r²SCAN gives tetragonal ordered Ag3In0.2Al0.8 in P4/mmm a CIE 1976 lightness of 91, an a* (CIELAB colour) of -2, a b* value of 11 and a C*_ab of 11.
r²SCAN predicts that tetragonal SmNi4Sn2 in I4/mcm has a CIE 1976 lightness of 74, an a* (CIELAB colour) of 3, a b* value of 3 and a C*_ab of 4.